With r²SCAN+rVV10, we obtain for PbSe (P63/mmc) a mean electron mass of 0.15 m_e. In the lab, PbSe (NaCl type, Fm-3m) shows an electron mass of 0.3 m_e (300 K, density-of-states).
With DFT (r2SCAN), we obtain for Na3Sm2YS6 (C2/m) a mean electron mass of 0.56 m_e.
Calculations on TaMoS4 (Pm) with r²SCAN+rVV10 yield a mean electron mass of 1.00 m_e.
Calculations on Li4MnPdO6 (C2) with r²SCAN+U yield a mean electron mass of 1.80 m_e.
With r²SCAN+U, we obtain for NiVSbO6 (P-31c) a mean electron mass of 2.00 m_e.
With r²SCAN+rVV10, we obtain for Li4ZnBr6 (Cc) a mean electron mass of 0.38 m_e.
With DFT (r2SCAN), we obtain for K5Zr2F13 (C2/m) a mean electron mass of 11.00 m_e.
With DFT (r2SCAN), we obtain for RuOsSb4 (P2/m) a mean electron mass of 0.74 m_e.